First-principles data

When Hf2ZrSi3N8 (P1) is calculated with PET-OMat-S (machine-learned potential), the B0 is 157 GPa.

When MgCdO2 (P4/mmm) is calculated with DFT-PBE, the B0 is 137 GPa.